Task: estimate the DFT-PBEsol result for SrTiGe (#129) (fixed SrMnGe cell) (remark: without LO-TO splitting).
Answer: highest zone-center phonon 267 cm⁻¹

Q: What does optPBE-vdW give for CsMgAgO2 (Cmme) (remark: without LO-TO splitting)?
A: The highest zone-center phonon is 532 cm⁻¹.

Task: estimate the PET-MAD-S 1.6 (machine-learned potential) result for CaPtF (#166) (remark: without LO-TO splitting).
Answer: highest zone-center phonon 327 cm⁻¹

Q: What does PET-MAD-S 1.6 (machine-learned potential) give for MoW₃O₁₂ (#6) ((001) in-plane biaxial strain of +1.6%) (remark: without LO-TO splitting)?
A: The highest zone-center phonon is 987 cm⁻¹.